Simulation summary

[r2SCAN ΔSCF on r2SCAN+rVV10 geometries] bare cubic TaN(100), distorted, C atom (bonded to H and 2 C, and to Ta of the surface; C-C 1.52 Å, C-surface Ta 2.27 Å) of intact adsorbed Ru(EtCp)2, coverage 0.65 per nm² (remark: its lab check passed, but had no case like this; the thin slab distorts; the surface is metastable, as it has a lower form; a lower magnetic state wasn't used; partly dissociated, with a bond stretched by over 18%; the slab is probably too thin, so it may be 0.4 eV off; a bond of the surface opens): BE(C 1s) relative to the Fermi edge with single-line experimental calibration = 283.70 eV
[PBE0-D3(BJ)/SMD//B3LYP-D4] hydrolytic splitting of the Ge–Ge bond of the Ge model cluster GeH(GeH3)2-GeH3 in water with the help of H3PO4, 3 additional explicit water molecules, 1 M etchant, direct pathway without adduct formation (remark: this method missed its lab check; no saddle was found, so a constrained structure stands in for it): free energy of TS1 (forming Ge-O, breaking Ge-Ge) relative to isolated reactants at 25 °C = 187.4 kJ/mol
[r²SCAN] amorphous Ga-Zn oxide (Ga:Zn = 1:2), O atom (bonded to 3 Ga at 1.81 to 2.03 Å), defect-free, quenched sample 5 (remark: such values missed their lab check; a learned potential made the glass; the sign means little, as η is near 1): ¹⁷O quadrupolar coupling constant C_Q = 4.06 MHz, ηQ = 0.99
[r2SCAN molecular dynamics] ordered In0.5Ga0.5As, struck In lattice atom, CuAu-type ordered zincblende, As_4 first-neighbour shell, 144 atoms, T = 0 K, direction [-0.48 -0.73 1] at 14° to the closest bond, passing 0.6 Å from the As atom 2.5 Å ahead (remark: not checked against measurements; from the kinematics of one head-on collision with a free atom): lowest H ion impact energy that can deliver the threshold recoil for any residual damage = 301 eV, lowest He ion impact energy that can deliver the threshold recoil for any residual damage = 79.9 eV, lowest B ion impact energy that can deliver the threshold recoil for any residual damage = 33.1 eV, lowest F ion impact energy that can deliver the threshold recoil for any residual damage = 21.3 eV, lowest Ar ion impact energy that can deliver the threshold recoil for any residual damage = 13.6 eV, lowest As ion impact energy that can deliver the threshold recoil for any residual damage = 10.9 eV
[PBEsol] Ar at the coincidence-site-lattice (CSL) interface of Cu(111) and trigonal Ta2N(0001) with Ta termination, areal solute density 1/0.72 nm⁻², commensurate 13:9 surface cells, θ = 13.9°, ε(Ta2N) = -1.2%, -1.2% (remark: the same calculation in r2SCAN missed its lab check; an idealized interface, with no sites tried inside the Ta2N; the conductor would break within itself first): ΔW_sep per solute atom (Rice-Wang), solute on the Cu fracture surface, negative for embrittlement = -5.48 eV
[rev-vdW-DF2] SiCl2CH3 adsorbed on Ni/Si-terminated NiSi(010) (axes b < a < c): net Bader charge of the adsorbate = -0.25 e, Δφ on adsorption at 1.16 nm² per adsorbate = -0.32 eV, top harmonic vibrational frequency of the adsorbed species = 3033 cm-1
[harmonic transition-state theory on RPBE//rev-vdW-DF2] Rh(CH2CHCH2)3(ads) → Rh(CH2CHCH2)2(CH2CHCH)(ads) + H(ads) on Rh(211) at a NH precoverage of 7.9 nm⁻², A = 1.78 nm² (remark: the layer rearranges into a higher form than its reference, and a lower one may exist; the barrier may be too low, as DFT didn't follow the whole path; may be too fast, as any rise to the separated fragments isn't counted): log10 of the reactive sticking coefficient at 300 °C, neglecting site blocking by the layer = -26.6
[harmonic transition-state theory on r2SCAN+rVV10//rev-vdW-DF2] the reaction Ru(C6H6)(chd)* → Ru(cyclo[CCHCHCHCHCH])(chd)* + H* on Al-terminated RuAl(100) precovered with 1.9 CH3CH(CH2)CH3 per nm², 1.61 nm² cell, chd: 1,3-cyclohexadiene (remark: the same calculation in rev-vdW-DF2 missed its lab check on clean surfaces' barriers; the barrier may be too low, as DFT didn't follow the whole path; any barrier to entering the layer is left out; may be too fast, as any rise to the separated fragments isn't counted): log10 of the reactive sticking coefficient at 300 °C, neglecting site blocking by the layer = -3.6
[r²SCAN] rhombohedral LaAlO3 [R-3c], N on O's site next to a vacancy of O, charge -1, atom: O with 2 Al at 1.88 to 1.92 Å and 4 La at 2.52 to 2.81 Å, 2.7 Å from the defect: ground-state Bader charge of O = -1.56 e, change in O Bader charge relative to the perfect crystal = -0.01 e
[transition-state theory with Eckart tunneling on PW6B95-D3(BJ)//ωB97X-D3(BJ)] metathesis reaction SiHI2CH3 + Al(CH3)3 → SiI2(CH3)2 + AlH(CH3)2 in the gas phase (remark: not checked against measurements): log10 of the high-pressure-limit rate constant (cm³ molecule⁻¹ s⁻¹) at 100 °C = -26.1, log10 of the high-pressure-limit rate constant (cm³ molecule⁻¹ s⁻¹) at 200 °C = -24.0, log10 of the high-pressure-limit rate constant (cm³ molecule⁻¹ s⁻¹) at 300 °C = -22.5, log10 of the high-pressure-limit rate constant (cm³ molecule⁻¹ s⁻¹) at 400 °C = -21.5
[r2SCAN+rVV10] anatase TiO2(001) with a terminal OH density of 4.7 nm⁻², band of the Ti-O stretch of OH bonded to Ti (mixed with the bend of OH bonded to Ti; torsion of OH bonded to Ti; the higher in wavenumber of 2 such; 4 modes per cell), simulation cell of 1.3 nm² (remark: the real surface's full reconstruction is left out): average length of the bonds undergoing the stretching vibration = 1.770 angstrom, Cartesian harmonic force constant k coupling the two atoms along their bond = 23.0 eV/Å², share of the assigned vibration in the band = 58 %
[ωB97M-V//r2SCAN+rVV10] fluorinated monoclinic HfO2(-111), with 18.3 F per nm², ligand transfer F* + SiF2Cl2 → Cl* + SiF3Cl, which hands Cl to a top Hf atom (originally bonded to 5 F and 3 O), 1.31 nm² cell (remark: not checked against measurements; other bonds change too; the product has a lower form; the starting site has a lower form; the surface is metastable, as it has a lower form): reaction energy at infinite separation of both reactants and products = 0.68 eV, desorption energy of the gaseous reaction product = 0.86 eV
[DLPNO-CCSD(T)/CBS//B3LYP-D4 plus ωB97M-V/SMD solvation] the aqueous cleavage of the Si-O bond of Si(OSiH3)(OH)2-OSiH3 (a cluster model of SiO2) by water, 1 further explicit water, in pure water, associative path (remark: this method missed its lab check): Δ‡G at 25 °C (greatest increase from the reactants or any preceding local minimum) = 123.1 kJ/mol, log10 of the per-bond transition state theory rate in s⁻¹ at 25 °C in pure H2O = -8.8
[PBEsol + harmonic transition-state theory on rescaled r2SCAN geometries and vibrations] Ta (tantalum) [P42/mnm], diffusion of interstitial S, direction of maximum diffusivity [001], in S2 at 1 bar, extrapolated from infinite dilution, compound phases not considered (remark: not checked against measurements; beyond the dilute limit, so only a formal value): log10 permeability in atoms/(m·s) at 100 °C = 22.0, log10 permeability in atoms/(m·s) at 400 °C = 19.6, log10 permeability in atoms/(m·s) at 800 °C = 18.7
[HSE06 on r2SCAN geometries] non-crystalline In-Zn oxide of metal composition In:Zn = 1:2, Zn atom (neighbours O at 1.87 and 1.90 Å; nearest metal Zn at 2.64 Å; 2.28 Å from the defect) with the most spin in its sphere at an O vacancy holding one H (charge 0; as H on metal; the missing O was bonded to 1 In and 3 Zn; nearest metals Zn at 2.0 Å, Zn at 2.3 Å, Zn at 2.3 Å, In at 2.4 Å and Zn at 2.7 Å) (remark: a learned potential made the glass; it may ionize in a larger cell; this form is never the stable one in HSE06): l = 0 component of the spin population in the atom's PAW augmentation sphere = 0.073 electrons, spin-up minus spin-down p occupancy of the atom's PAW sphere = 0.058 electrons, d component of the site-projected spin magnetisation (PAW sphere) = 0.015 electrons
[r²SCAN] monoclinic gallium oxide, defect pair of substitutional Al on the Ga site and an O self-interstitial, charge +1, at a 6-fold site of Ga and a 3-fold site of O, C1 symmetry, atom: the defect's O, with 1 O and 1 Al as neighbours: ωE (stiffest axis, all other atoms clamped) = 866 cm-1, single-atom vibrational frequency along the axis of intermediate stiffness with all other atoms frozen = 409 cm-1, single-atom vibrational frequency in the softest direction with all other atoms frozen = 271 cm-1
[RPBE on r2SCAN geometries] K_Ta in a-Ta39Al14N47, averaged over the different sites (remark: not checked against measurements; a learned potential made the glass): substitution energy relative to bulk K and bulk Ta = 3.27 eV
[HISS] near-interface O dangling bond (one Ge back-bond) in the GeO2/Ge(110) system, 1.6 Å into the a-GeO2 layer from interface 1, EF at EV(Ge), reference: H2 molecules (remark: one site in one model; the defect moves or rebonds away from this site; a nearby site is lower; a lower state of another sort isn't counted; not checked against measurements): formation energy of the defect in charge state +1 relative to the same site passivated by hydrogen = 2.41 eV
[PBEsol] diffusion of the pair of substitutional Si and a vacancy on Ni sites along the coincidence interface of NiAl(110) with Si-terminated 3C-SiC(111), matched at 10:14 surface cells, rotated by 10.9°, SiC strained by 1.4% and -0.6% (remark: the same calculation in r2SCAN missed its lab check; an idealized interface; the defect's lowest form includes an antisite, and might come apart): energy change on moving the defect from bulk NiAl to the boundary (negative if energetically favourable) = -1.04 eV
[ωB97M-V/C-PCM//B3LYP-D4] rupture of the Si–N bond of Si(OH)2F-NHSiH3 (a molecular model of silicon nitride) by the HF2⁻ anion together with the NH4⁺ cation in water, reactants plus 3 explicit H2O, preformed etchant complex conc. 1 M, associative mechanism (remark: this method missed its lab check; the change with temperature is unreliable; ωB97M-V's Si-N barriers are far below those from measured etch rates): common logarithm of the transition-state theory (TST) rate per bond per second with 1 molar pre-associated etchant at 80 °C = 3.5
[HSE06 on r2SCAN geometries] 3C-SiC (F-43m) with Se on 1.56% of the C sites (7.6×10²⁰ cm⁻³), periodic array of neutral dopants, at the undoped r2SCAN lattice, no spin-orbit coupling (remark: this method missed its lab check): computed change in the gap between the host-like VBM and CBM on doping = -0.123 eV
[detailed balance with unit sticking on rev-vdW-DF2] HF on Al/Cu-terminated θ-CuAl2(101) (remark: this method missed its lab check on binding energies): common logarithm of the desorption rate coefficient k_des in s⁻¹ at 200 °C = 11.5, common logarithm of the desorption rate coefficient k_des in s⁻¹ at 300 °C = 11.9, common logarithm of the desorption rate coefficient k_des in s⁻¹ at 400 °C = 12.2
[ωB97M-V/SMD//B3LYP-D4 with no outer waters] [Mn(H3SiO4)(H2O)5]2+ cation in aqueous media, octahedral, quintet, ligand bound by 1 O, protonated at O ×3; ligand, in any protonation state: silicate: IAO net charge q(Mn) = 1.74 e, IAO charge on the H3SiO4 ligand = -0.41 e, average IAO charge per water ligand = 0.13 e, IAO charge on the most positive H = 0.458 e, spin density condensed to the manganese atom = 3.83
[RPBE ΔSCF on r2SCAN+rVV10 geometries] Ir(111)-(2×2) with 0.25 ML of O in fcc sites, Cl atom (bonded to W, and to Ir of the surface; Cl-W 2.82 Å, Cl-surface Ir 2.34 Å) of intact adsorbed WOCl4, adsorbed at a surface density of 0.98 × 10¹⁴ per cm² (remark: its lab check passed, but had no case like this; partly dissociated, with a bond stretched by over 18%; at best metastable, as a reacted form is lower; a bond of the surface opens): BE(Cl 2p3/2) relative to the Fermi edge with single-line experimental calibration = 197.51 eV
[LAK on r2SCAN geometries] amorphous In2O3, In atom (bonded to 5 O; to 4 O without the defect; 2.64 Å from the defect) at interstitial H (charge +1; as a hydroxyl; nearest metals In at 2.6 Å, In at 2.7 Å, In at 3.1 Å, In at 3.3 Å and In at 3.4 Å) (remark: such values missed their lab check, which had only other elements; a learned potential made the glass; includes a lasting rearrangement of the glass): QCC C_Q for In-115 = -262 MHz
[PBE0-D3(BJ)//ωB97X-D3(BJ)] WO2Cl2·CH3CH(CH3)OH reactant complex preceding gas-phase protolysis to WO2(CH3CH(CH3)O)Cl + HCl, calculated as a singlet (remark: not checked against measurements): H_rel (298 K, separated reactants as zero) = -55.0 kJ/mol
[optB88-vdW on rev-vdW-DF2 geometries] bare Ru(10-10), ordered monolayer of the carboxylic acid C9H18O2 (R-COOH → RCOO* + ½ H2, R = octyl), 4.36 molecules per nm², 1 per cell (remark: not checked against measurements; noisy by about 0.05 eV): bare-substrate work function = 5.05 eV
[r2SCAN-D4//ωB97X-D3(BJ)] gaseous MnCp(CO)(PF3), name: carbonyl(cyclopentadienyl)(trifluorophosphine)manganese (remark: a ground state's spin is unsure): ΔE_elec(singlet − triplet) = 0.14 eV
[r2SCAN with a full core hole] amorphous InGaZnO4, O atom (of a hydroxyl; neighbours In at 2.21 Å (which has 6 O), In at 2.22 Å (6 O), Ga at 2.23 Å (5 O); H at 0.965 Å; 0.96 Å from the defect) at interstitial H (charge +1; as a hydroxyl; nearest metals Ga at 2.6 Å, In at 2.7 Å, In at 2.7 Å, Ga at 3.0 Å and Zn at 3.4 Å) (remark: such values missed their lab check; a learned potential made the glass; includes a lasting rearrangement of the glass): O K-edge absorption onset shift relative to the same atom without the defect = 1.88 eV, shift of the intensity-weighted mean energy of the O K-edge absorption vs. the same atom with the defect absent = 0.86 eV
[PBEsol ΔSCF on HSE06 geometries] a-HfO2/a-In3GaZn2O8 stack, added Al atom (bonded to 5 O at 1.77 to 2.06 Å; 2.1 Å into the amorphous HfO2 from the interface) at an O vacancy with 2 Al in place of 2 Hf beside it (charge 0; 1.1 Å into the amorphous HfO2 from the interface) in a stack (remark: atoms' shifts narrowly missed their lab check; one small model of the interface; includes a wider rearrangement of the stack; atoms move off their sites): core-level Al 2p binding energy (on a scale that puts the mean O 1s line of the amorphous HfO2 at 531 eV, calibrated to one measured line of each element) = 74.35 eV
[HSE06] corundum (alumina), defect pair of substitutional Hf on the Al site and an Al vacancy defect, charge state 0, total spin 1, approximate point group C1: summed spin population Σρ(Al) = -0.03 electrons, summed spin population Σρ(Hf) = 0.00 electrons, summed spin population Σρ(O) = 2.03 electrons
[rev-vdW-DF2] otherwise hydrogen-terminated Si(110) surface, band of the bend of SiH bonded to two Cl and Ge (the lower in wavenumber of 2 such; one mode per cell) at the reacting site after the step SiHCl3(g) → SiHCl2* + Cl* (at two bonded surface atoms (bare Ge and bare Ge)), simulation cell of 1.3 nm² (remark: the product may have lower forms): harmonic frequency = 713 cm-1